Calculated properties

band alignment in DD-RSH-CAM (as a correction to r2SCAN) gives the Sr2BeSi2O7 (201) surface [No. 113] (against: Si) (remark: about 0.9 eV less on a face of like energy) a limiting barrier from silicon by DD-RSH-CAM of 3.92 eV.